Crystal, Symmetry, System, Method, Remark, Conduction-band effective mass [m₀]
InSbSe3, -, "sheet, lattice parameters set to BiSbSe3 values", optB86b-vdW, -, 0.15
Sr2CaF6, No. 71, pressure: 15 GPa, r2SCAN, -, 0.55
TiGeSiO6, No. 3, -, PBEsol, -, 2.84
ordered Cs0.5K0.5I, No. 164, -, PBEsol, -, 0.31
wurtzite MgO, -, pressure: 1.5 GPa, PW91, -, 0.36
Hf2TiO6, No. 164, lattice parameters set to Hf2ZrO6 values, LDA (VWN), -, 2.20
ilmenite-type MgSnO3, No. 148, -, LDA, -, 0.30
ordered Ba0.5Sr0.5TiO3, No. 6, -, PBE, -, 0.77
ordered Ga0.75Al0.25N, No. 6, -, PBEsol+D3, -, 0.21
ordered Zr0.25Hf0.75O2, No. 65, shear strain of +5.4% between the [001] and [100] directions, LDA, -, 0.79
monoclinic HfO2, P21/c, -, PBE, doubtful, 1.48
CsPbSnCl5, Fmmm, -, LDA, -, 0.51